Compound & Space group & System & Method & d_min(Cl-Zr) [angstrom] & d_min(Cl-Si) [angstrom] & d(Cl–V_Si) with the vacancy at the nearest ideal Si site [angstrom] \\
\hline
ZrSi2 & Cmcm & interstitial Cl, most stable site, Cl takes a site of Si and pushes that atom out, Cl next to 2 Zr and 7 Si, host Si displaced off the lattice sites & r2SCAN & 2.44 & 2.59 & 0.61 \\